- Ir6TiHfSc4 (space group C2/m), +0.5% biaxial strain parallel to (100): PBEsol lowest optical phonon at the zone centre (negative if imaginary) 61.50 cm⁻¹